orthorhombic Ga₂B₂N₃As (space group Pmm2), at 3 GPa by r²SCAN+rVV10 -> directional harmonic mean hole mass ⟨1/mh*⟩⁻¹ 1.127 m_0
rhombohedral Ge₃Si₃N₈ (space group R3), -1% isotropic strain within the (101̄0) plane by PBEsol (remark: doubtful) -> directional harmonic mean hole mass ⟨1/mh*⟩⁻¹ 1.404 m_0, E_strained − E_unstrained 3.040 meV per atom
rhombohedral Al₆TeO₁₂ (space group R3̄) by PBEsol -> directional harmonic mean hole mass ⟨1/mh*⟩⁻¹ 1.101 m_0, VRH shear modulus G 116.8 GPa, Hill Young's modulus EH 298.2 GPa, elastic stiffness c11 380.9 GPa, elastic stiffness c12 136.1 GPa, elastic stiffness c13 157.7 GPa
BaCaTi2O6 (space group Amm2) by PBE -> directional harmonic mean hole mass ⟨1/mh*⟩⁻¹ 1.323 m_0